| formula | space group | system | theory | remark | result |
|---|---|---|---|---|---|
| one Nb atom on free-standing monolayer h-BN with a single N vacancy | - | - | RPBE on r2SCAN+rVV10 geometries | not checked against measurements; a trap on the path costs more to leave | ΔE‡ for downward passage through the sheet, relative to the landing site on the upper face 2.75 eV; penetration barrier from below, relative to the landing site 2.75 eV |
| the gas-phase dissociative electron attachment e⁻ + ScMe → Sc + CH3⁻ | - | - | PBE0-D3(BJ)//ωB97X-D3(BJ) | not checked against measurements | thermodynamic energy threshold E_thr at 0 K 2.42 eV |
| short-circuited Ag(001)/BaTiO3(001)/Ag(001) capacitor with a tetragonal P4mm film | - | 17 cation planes thick, ending in BaO, fcc Ag strained to fit the film, abrupt single-domain model | PBEsol with a finer k-mesh on r2SCAN+rVV10 geometries | the same calculation in r2SCAN+rVV10 missed its lab check; sensitive to the k-mesh; includes any change in the interface's bonding | n-type SBH difference between polarization states (away from minus toward the electrode) 0.68 eV |
| aqueous-phase conversion of [Ga(H2O)6]³⁺ to [Ga(SO3)(H2O)5]⁺ by uptake of SO3²⁻ and loss of H2O | - | ligand, in any protonation state: sulfite | r2SCAN-D4/SMD//B3LYP-D4 with 12 explicit outer waters | the same calculation in ωB97M-V/SMD missed its lab check; the method's mean absolute error on like measurements is 1.9 log units | log stability constant (log₁₀ K) at 25 °C 9.0 |
| gaseous BMe2(NEtMe) | - | name: (ethylmethylamino)dimethylborane | CCSD(T)//ωB97X-D3(BJ) | not checked against measurements | adiabatic ionization energy 8.42 eV |
| gas-phase electron-impact dissociative ionization MoI3 + e⁻ → I⁺ + MoI2 + 2e⁻ | - | - | CCSD(T)//ωB97X-D3(BJ) | not checked against measurements; includes a large, rough spin-orbit shift | thermodynamic energy threshold E_thr at 0 K 12.82 eV |
| pristine Mo(110) | - | reaction Hf(NMe2)4 → Hf(NMe2)3* + NMe2* (Hf(NMe2)4 = tetrakis(dimethylamido)hafnium) at a full inhibitor layer of trimethoxy(propyl)silane (bound by Si(nPr)(OMe)3 → SiC5H13O2* + CH2O* + ½ H2; 2.0 per nm²), surface cell area 1.54 nm² | r2SCAN+rVV10 | an unconfirmed saddle; the inhibitors move aside, over an unknown barrier | QTAIM charge of the reacting Mo atom at the transition state 0.29 e; QTAIM charge of the reacting Hf atom at the transition state 2.46 e; QTAIM charge of the reacting N atom at the transition state -1.14 e |
| AlAs | #216 | cleavage along the (110) plane, interlayer spacing 2.01 Å at the cut, mixed Al/As termination on both faces | r2SCAN | on a k-mesh that may miss the band edges | computed band-gap energy at an unrelaxed cleavage opening of 0.15 Å 1.79 eV; computed band-gap energy at an unrelaxed cleavage opening of 0.3 Å 1.76 eV; computed band-gap energy at an unrelaxed cleavage opening of 0.45 Å 1.73 eV; computed band-gap energy at an unrelaxed cleavage opening of 0.6 Å 1.70 eV; computed band-gap energy at an unrelaxed cleavage opening of 0.66 Å 1.68 eV; computed band-gap energy at an unrelaxed cleavage opening of 0.8 Å 1.63 eV |
| the gas-phase dissociative ionization e⁻ + GaH2(NEtMe) → GaH(NEtMe)⁺ + H + 2 e⁻ | - | - | r2SCAN-D4//ωB97X-D3(BJ) | not checked against measurements | thermodynamic energy threshold E_thr at 0 K 9.71 eV |
| gas-phase reaction Si(CH3)2(N(CH3)2)2 + HOSiH2OSiH2OH → Si(CH3)2(N(CH3)2)(OSiH2OSiH2OH) + HN(CH3)2 | - | second reactant: a molecular model of a pair of neighbouring silanols; surface modeled: silica | transition-state theory with Eckart tunneling on PBE0-D3(BJ)//ωB97X-D3(BJ) | not checked against measurements; a proton relay through the neighboring OH wasn't searched, and can be far lower; part of the path wasn't followed, so the barrier may be higher | log10 of the high-pressure-limit rate constant (cm³ molecule⁻¹ s⁻¹) at 100 °C -21.4; log10 of the high-pressure-limit rate constant (cm³ molecule⁻¹ s⁻¹) at 200 °C -20.7; log10 of the high-pressure-limit rate constant (cm³ molecule⁻¹ s⁻¹) at 300 °C -20.1; log10 of the high-pressure-limit rate constant (cm³ molecule⁻¹ s⁻¹) at 400 °C -19.7 |
| polar orthorhombic (Pca21) ZrO2 with Dy on 6.25% of the cation sites and compensating vacancies on 1.56% of the O sites | - | stress-free, one quasi-random Zr30Dy2O63 cell, single domain, axis 1 the long one and 3 along the polarization as counted from fluorite | PBEsol | not checked against measurements | e33 piezoelectric coefficient -1.42 C m⁻²; e31 piezoelectric coefficient -1.17 C m⁻²; e32 piezoelectric coefficient -1.67 C m⁻²; e15 piezoelectric coefficient -0.18 C m⁻²; e24 piezoelectric coefficient 0.75 C m⁻² |
| wurtzite ZnO with Al on 8.33% of the cation sites and compensating vacancies on 4.17% of the cation sites | - | stress-free, one quasi-random Zn42Al4O48 cell | HSE06 | not checked against measurements | static dielectric constant perpendicular to c at fixed strain 7.99; static relative permittivity ε_r along c at constant strain 9.17 |
| Si0.5Ge0.5(100)-(2×1) with one H per dimer atom | - | etch step (*Ge)(*GeH)(*Si)SiH + H2O(g) → (*Ge)(*Si)SiH(OH) + *GeH2 (H2O breaking the Si-Ge dimer bond), one Si at the site coordinated before the step to H at 1.49 Å, Si at 2.36 Å and Ge at 2.40 and 2.45 Å, 1.22 nm² simulation cell | HSE06-D3(BJ)//r2SCAN+rVV10 | r2SCAN+rVV10 missed its lab check on barriers; one random arrangement of the alloy | activation energy from the adsorbed state 1.16 eV; transition state energy with respect to the separated reactants 1.00 eV; reverse reaction barrier 1.62 eV; maximum energy climb along the reaction path, from any state to a later one 1.16 eV |
| hydroxylated monoclinic ZrO2(-111), with 4.5 bridging OH per nm² | - | Zr atom (in C5H6OZr; bonded to O and 5 C, and to 3 O of the surface) of the adsorbed product of the step (O)2Zr(C5H5)(NMe2)* + H2O → (O)2Zr(C5H5)(OH)* + HNMe2 (earlier: ZrCp(NMe2)3 binds at O-H and loses NMe2 as HNMe2, then the grafted group loses NMe2 as HNMe2 to another O-H), coverage 0.75 per nm² | HSE06 ΔSCF on r2SCAN+rVV10 geometries | its lab check passed, but had no case like this; the product may have lower forms; less sure for a transition metal in a compound | ΔBE(Zr 3d5/2) vs. the substrate peak -0.32 eV |
| elementary step Ru(CH3)(CO)* + * → Ru(CH3)* + CO* on Ru(0001) | - | - | harmonic transition-state theory on optB88-vdW//rev-vdW-DF2 | the same calculation in rev-vdW-DF2 missed its lab check on barriers | log10(k_1/s⁻¹), forward step, T = 200 °C 9.9; log10(k_1/s⁻¹), forward step, T = 300 °C 10.5; log10(k_1/s⁻¹), forward step, T = 400 °C 10.9; base-10 logarithm of the per-site reverse rate constant in s⁻¹ at 300 °C and unit coverages 8.7 |
| AlH2(CH3O)_ads → AlH(CH3O)_ads + H_ads on aluminum-terminated Al3Ta(110) | - | - | rev-vdW-DF2 | this method missed its lab check; the top lies below the separated reactants or products | energy barrier for the surface reaction from the adsorbed initial state 0.48 eV; transition-state energy referenced to the vapor-phase reactant -2.01 eV |
| SiHCl2_ad → SiHCl_ad + Cl_ad on IrSi (011) (Si-terminated, axes b < a < c) | - | - | harmonic transition-state theory on RPBE//rev-vdW-DF2 | - | log10(k_1/s⁻¹), forward step, T = 200 °C 11.4; log10(k_1/s⁻¹), forward step, T = 300 °C 11.6; log10(k_1/s⁻¹), forward step, T = 400 °C 11.8; base-10 logarithm of the per-site reverse rate constant in s⁻¹ at 300 °C and unit coverages 7.5 |
| pristine Cu(111) | - | reaction Ru(EtCp)2 → C14H17Ru* + H* (by C-H scission; Ru(EtCp)2 = bis(ethylcyclopentadienyl)ruthenium) at a full inhibitor layer of 1-octanethiol (bound by OctSH → C8H17S* + ½ H2; 6.1 per nm²), lateral cell area 1.48 nm², under 10 Pa of gas | transition-state theory on optB88-vdW//r2SCAN+rVV10 | not checked against measurements; a structure isn't fully relaxed; a surface atom is drawn up, over an unknown barrier; from a constrained structure, not a true saddle; with estimated vibrations | common logarithm of the forward reaction rate coefficient (per second, from the adsorbed state) at 250 °C -74.5 |
| gas-phase reaction Hf(NMe2)3(OtBu) → Hf(NMe2)3 + OtBu | - | - | a collision-limit estimate on ωB97M-V//PBE0-D3(BJ) | not checked against measurements | upper limit of log10 k∞ (k∞ in s⁻¹) at 200 °C -38.4; upper limit of log10 k∞ (k∞ in s⁻¹) at 300 °C -28.3; upper limit of log10 k∞ (k∞ in s⁻¹) at 400 °C -21.2 |
| gas-phase ion-pair formation e⁻ + GeMeF → GeF⁺ + CH3⁻ + e⁻ | - | - | B2GP-PLYP-D3(BJ)//ωB97X-D3(BJ) | not checked against measurements | thermodynamic energy threshold E_thr at 0 K 10.26 eV |
| amorphous oxide of In and Zn in the atomic ratio 2:1 | - | In atom (bonded to 6 O at 2.07 to 2.27 Å), no defects, quench #2 | LAK on r2SCAN geometries | such values missed their lab check, which had only other elements; a learned potential made the glass | ¹¹⁵In quadrupolar coupling constant C_Q -169 MHz |
| MgO | - | carbon on the oxygen site | DD-RSH-CAM | - | ZPL (e⁻ capture at q = +1) 4.65 eV; lattice reorganization energy λ (e⁻ capture, initial q = +1) 1.39 eV; average phonon energy ⟨ħω⟩ for electron trapping at a defect of charge +1 71 meV; lower limit of the Huang-Rhys parameter for electron capture at q = +1 19.7; classical barrier for nonradiative electron capture in the +1 charge state 1.90 eV; emission peak energy for radiative electron capture in charge state +1 3.26 eV |
| freestanding HfO2 membrane with (112) faces and 8 cation layers, derived from the tetragonal P42/nmc polymorph | - | indices for (a, b, c) = (3.6, 3.6, 5.2) Å, 3 HF(ads) per 36 Å² on each side | LDA on r2SCAN+rVV10 geometries | not checked against measurements | energy of the parent bulk crystal relative to the bulk monoclinic (P21/c) phase 114.6 meV per cation |
| an O vacancy with 2 La in place of 2 Hf beside it near the interface of monoclinic HfO2(001) on amorphous SiO2 | - | 0.7 Å into the monoclinic HfO2 from interface 1 | HSE06 | one site in one model | M_tot (spin) for charge state +2 0.00 μB |
| clean Si0.25Ge0.75(001)-2×1 | - | band of the Si-H stretch of SiH3 bonded to Si (one mode per cell) at the reacting site after the step SiH4(g) → SiH3* + H* (at the two atoms of one dimer (bare Si and bare Si)), 2.5 nm² surface cell | rev-vdW-DF2 | the product may have lower forms | harmonic normal-mode frequency 2130 1/cm |
| wurtzite AlN doped with Sc (33.3% of all cation sites), with the dopants restricted to alternating c-planes | - | no applied stress, Al32Sc16N48 supercell, polarization reversed uniformly by way of the layered hexagonal phase | r2SCAN | - | c-axis spontaneous polarization, half the polarization change on switching 115.5 μC/cm2 |
| reaction Me-amd* → CH3NC(CH2)NCH3* + H* on Si-terminated MnP-type RhSi(011) (axes b < a < c) | - | Me-amd: N,N'-dimethylacetamidinate | harmonic transition-state theory on optB88-vdW//rev-vdW-DF2 | the same calculation in rev-vdW-DF2 missed its lab check on barriers | log10(k_1/s⁻¹), forward step, T = 200 °C 1.4; log10(k_1/s⁻¹), forward step, T = 300 °C 3.4; log10(k_1/s⁻¹), forward step, T = 400 °C 4.7; base-10 logarithm of the per-site reverse rate constant in s⁻¹ at 300 °C and unit coverages 8.2 |
| the gas-phase dissociative electron attachment e⁻ + SeH(NHMe) → Se(NHMe)⁻ + H | - | - | ωB97M-V//ωB97X-D3(BJ) | not checked against measurements | thermodynamic energy threshold E_thr at 0 K 1.40 eV |
| dissociation step *Al(C2H5)3F → *Al(C2H5)2F + *C2H5 on the (110) facet of RhAl terminated by both Al and Rh | - | - | rev-vdW-DF2 | this method missed its lab check; a bond is so stretched that an adsorbate may be little more than its pieces | energy barrier for the surface reaction from the adsorbed initial state 0.12 eV |
| La2Ni5B4 | #12 | r2SCAN-optimized geometry with lattice parameters b < c < a | r2SCAN + Boltzmann transport with a constant relaxation time | this method missed its lab check on Hall coefficients for a constant mean free path; so anisotropic that a polycrystal's value can lie far from the mean | direction-averaged ordinary low-field Hall coefficient R_H at 295 K (negative for electrons) -1.07 ×10⁻¹⁰ m³/C |
| amorphous InGaZnO4 of low density (4.75 g/cm³) | - | O atom (bonded to 1 In, 1 Ga and 1 Zn; 2.78 Å from the defect) at an O vacancy holding one H (charge -1; as H on metal; the missing O was bonded to 2 In and 1 Ga; nearest metals Ga at 1.9 Å, In at 2.0 Å, In at 3.1 Å, Zn at 3.1 Å and In at 3.8 Å) | HSE06 on r2SCAN geometries | such values missed their lab check; a learned potential made the glass; it may ionize in a larger cell; metals trap two of the electrons, and in HSE06 such forms are almost never as stable as charge +1 | ¹⁷O C_Q 5.49 MHz |
| HfZrO4 | #7 | pair made of fluorine on the oxygen site and nitrogen on the oxygen site, polar orthorhombic phase, alternating Hf and Zr (001) layers, charge state +2, one O site coordinated by 2 Hf (2.04–2.13 Å) and 1 Zr (2.17 Å), the other by 2 Zr (2.04–2.16 Å) and 1 Hf (2.13 Å) | r2SCAN | such values missed their lab check, which had only other elements | Zr 3d binding energy shift relative to defect-free bulk in the initial-state approximation (single atom 1.8 Å from the defect centre) 0.10 eV; Zr 3d binding energy shift relative to defect-free bulk in the initial-state approximation (single atom 2.5 Å from the defect centre) 0.14 eV; Hf 4f binding energy shift relative to defect-free bulk in the initial-state approximation (single atom 2.7 Å from the defect centre) 0.43 eV; Hf 4f binding energy shift relative to defect-free bulk in the initial-state approximation (single atom 3.0 Å from the defect centre) 0.56 eV; Hf 4f binding energy shift relative to defect-free bulk in the initial-state approximation (single atom 3.6 Å from the defect centre) 0.32 eV |